DFT results

Formula	Symmetry	Theory	Result
orthorhombic Zr₁₁Fe₄Zn₉	Cmmm	r²SCAN	resistivity times mean free path along worst axis 70.3 ×10⁻¹⁶ Ω m²; spin polarisation of current 4 %
tetragonal BaPtIn₂Ge	I4mm	r²SCAN	resistivity times mean free path along worst axis 18.0 ×10⁻¹⁶ Ω m²
rhombohedral YIr₃	R3̄m	r²SCAN	resistivity times mean free path along worst axis 15.5 ×10⁻¹⁶ Ω m²
orthorhombic CaIr₂Zn₃	Cmcm	r²SCAN	resistivity times mean free path along worst axis 30.5 ×10⁻¹⁶ Ω m²
monoclinic Y₆AlSe₃S₂	C2/m	r²SCAN	resistivity times mean free path along worst axis 34.3 ×10⁻¹⁶ Ω m²
orthorhombic Pr₃Ag₄Sn₄	Immm	r²SCAN	resistivity times mean free path along worst axis 67.2 ×10⁻¹⁶ Ω m²
tetragonal Pt₅AlP	P4/mmm	r²SCAN	resistivity times mean free path along worst axis 47.0 ×10⁻¹⁶ Ω m²
LaPtAuAl5	Imm2	r²SCAN	resistivity times mean free path along worst axis 21.4 ×10⁻¹⁶ Ω m²
tetragonal CaYSn₆	P4/mmm	r²SCAN	resistivity times mean free path along worst axis 13.7 ×10⁻¹⁶ Ω m²
Y3AsTe2	Immm	r²SCAN+rVV10	resistivity times mean free path along worst axis 37.2 ×10⁻¹⁶ Ω m²
orthorhombic Ti₂Co	Cmcm	r²SCAN	resistivity times mean free path along worst axis 19.6 ×10⁻¹⁶ Ω m²
orthorhombic TiNiAs₂	Pnma	r²SCAN	resistivity times mean free path along worst axis 27.9 ×10⁻¹⁶ Ω m²
Cr2P	P-62m	r²SCAN	resistivity times mean free path along worst axis 36.8 ×10⁻¹⁶ Ω m²; spin polarisation of current -38 %
monoclinic La₆Si₂C	P2₁/c	r²SCAN	resistivity times mean free path along worst axis 80.3 ×10⁻¹⁶ Ω m²; spin polarisation of current 33 %
orthorhombic Ti₃Ni₂Ir	Cmmm	r²SCAN	resistivity times mean free path along worst axis 27.2 ×10⁻¹⁶ Ω m²
trigonal AgCrIO₆	P3̄1c	r²SCAN	resistivity times mean free path along worst axis 118 ×10⁻¹⁶ Ω m²; spin polarisation of current 100 %
hexagonal BaZn₂In₉	P6/mmm	r²SCAN	resistivity times mean free path along worst axis 15.1 ×10⁻¹⁶ Ω m²
rhombohedral Ca₃Ni₆PtB₂	R3̄m	r²SCAN	resistivity times mean free path along worst axis 55.3 ×10⁻¹⁶ Ω m²
Ti4TaCo5	P4/mmm	r²SCAN	resistivity times mean free path along worst axis 18.8 ×10⁻¹⁶ Ω m²; spin polarisation of current 38 %
Pd3Si	Pnma	r²SCAN	resistivity times mean free path along worst axis 35.4 ×10⁻¹⁶ Ω m²
rhombohedral Mg₁₂RuIn₆	R3̄	r²SCAN	resistivity times mean free path along worst axis 22.6 ×10⁻¹⁶ Ω m²
MgRhIr2	Imma	r²SCAN	resistivity times mean free path along worst axis 8.56 ×10⁻¹⁶ Ω m²
rhombohedral Hf₂VMn₃	R3̄m	r²SCAN	resistivity times mean free path along worst axis 25.4 ×10⁻¹⁶ Ω m²; spin polarisation of current 33 %
tetragonal BaPd₄Si₂	P4₂/mnm	r²SCAN	resistivity times mean free path along worst axis 16.4 ×10⁻¹⁶ Ω m²